Simulation summary

According to DFT-r2SCAN, Mg$_6$YSr (space group Amm2, no. 38) has a reflectance at 450 nm of 60 %, a reflectance at 550 nm of 68 %, a reflectance at 633 nm of 73 % and a reflectance at 650 nm of 73 %.